Computed values

crystal, symmetry, method, formation energy from the elements [eV/atom]
Ca8BiPTe4Br2, No. 21, PET-OMat-S (machine-learned potential), -1.53
Cu2ZnSiTe4, No. 39, MACE-MPA-0 (machine-learned potential), -0.14